DFT results

Formula; Symmetry; System; Method; Remark; Result; experimental value
Hf2Si; I4/mcm, tetragonal; substitutional Co impurity at the Hf site (Co_Hf), 1 out of 16; PBEsol; -; substitutional energy 2.15 eV; -
Ti2V2C3N; R-3m, rhombohedral; neutral native N interstitial (N_i), pure-element reservoirs, 32-atom supercell; HSE06; doubtful: it includes the strain energy of another functional's geometry; defect formation energy 3.71 eV; -
6R-TaS2; -; substitutional Pb impurity at the Ta site (Pb_Ta) (site 2 of 2), 1 out of 8; HSE06; doubtful: it includes the strain energy of another functional's geometry; substitutional energy 5.22 eV; -
YCuSe2; P2_1/c, monoclinic; -; HISS; -; "computed width of the largest electronic gap close to EF 2.298 eV; computed energy gap between occupied and unoccupied states 2.298 eV"; -
IrCo2Ni; P-6m2, hexagonal; (11-20) facet, 7.8-Å-thick slab; HSE03; doubtful: it includes the strain energy of another functional's geometry; specific surface energy 1.99 J m⁻²; -
VNbO4; P-421m; (100) surface, 4.7 Å film; vdW-DF; -; total magnetic moment per atom 0.33 Bohr magnetons per atom; -
SrY3Zn4; P4/mmm; La substituting for Sr, 1 in 4; PBEsol; -; near-Fermi-level density of states (DOS, window half-width ≈ 0.4 eV) 0.844 states/eV per atom; -
Al2O3; Pbcn; V substituting for Al, 6.25% V; TPSSh; -; "computed width of the largest electronic gap close to EF 2.247 eV; computed energy gap between occupied and unoccupied states 2.247 eV; M_tot per cell 2 μB; largest local magnetic moment (spin contribution) 1.819 μB"; undoped Al2O3 (α, R-3c): band gap = 8.7 eV (single crystal)